| Formula | Symmetry | Case | Theory | Remark | Result | experiment |
|---|---|---|---|---|---|---|
| Cu₂NI | No. 119 | at 2 GPa | DFT-LDA | - | electronic DOS in a window of about ±0.2 eV centered on the Fermi energy 0.665 states/eV per atom; mean carrier speed at the Fermi energy 3.572 10⁵ m/s | - |
| ZrRuP | No. 62 | +1% uniaxial strain parallel to [001] | DFT (PBEsol) | - | electronic DOS in a window of about ±0.4 eV centered on the Fermi energy 0.562 states/eV per atom; E(ε) − E(0) 1.411 meV per atom; applied uniaxial stress (σ > 0 for tension) 2.861 GPa | - |
| AlN | Fm-3m | +3.6% shear strain between [001] and [110] | PBE+D3(BJ) | - | theoretical band-gap energy 4.12 eV | unstrained AlN (hexagonal, P63mc): band gap = 6.28 eV (0 K) |
| WTa5Cr2N8 | C2/m | - | r2SCAN meta-GGA | doubtful: the run may have ended in a false, metastable or unconverged electronic or spin state | net magnetic moment μ 0.00 Bohr magnetons per atom | - |
| ordered MoSe₁.₅Te₀.₅ | No. 156 | +2.4% biaxial strain parallel to (0001), zero out-of-plane strain | PBE+D3(BJ) | - | harmonic average of the effective mass of holes over crystal directions 0.963 m_0; E(ε) − E(0) 14.40 meV per atom; average in-plane stress (σxx + σyy)/2 (tensile > 0) 4.556 GPa | - |
| WMoN2 | P-6m2 | - | r2SCAN meta-GGA | - | volume 10.1 Å³ per atom | - |
| Ni₂Cu₃Al₂ | No. 160 | -2% biaxial strain parallel to (0001) | DFT (PBEsol) | - | volume 11.6 Å³ per atom | - |
| AuSbS2 | C2/c | on the lattice of AgSbS2 | r2SCAN meta-GGA | - | theoretical band-gap energy 1.11 eV | - |
| PbCaTiSnO6 | F-43m | - | DFT (PBE) | - | effective mass of electrons 0.85 m_0 | - |
| Re₂WTiTe₈ | No. 6 | - | PBE+D3(BJ) | - | lattice constant a 6.322 Å; cell length b 3.443 Å; cell length c 13.35 Å; theoretical density 9.320 g/cc; mean distance to the closest neighbouring atom 2.713 Å; lattice angle β of the conventional cell 94.66 ° | - |
| In₂Ga₂NAs₃ | No. 160 | - | DFT (PBE) | - | volume 23.1 Å³ per atom | - |
| ordered Ti₀.₅Zr₀.₅C | No. 123 | - | MACE-MPA-0 (machine-learned potential) | - | bulk modulus B0 236 GPa | - |